compound  symmetry  functional  result
Pt2InSe3  R-3m  r²SCAN+rVV10  net magnetization 0.00 Bohr magnetons per atom
Mg3Ir  P63cm  r2SCAN  density 6.02 g/cc; signed distance to the hull of all other phases (positive above) -30 meV atom⁻¹; cohesive energy 3.41 eV per atom; N(EF) 0.34 per eV per atom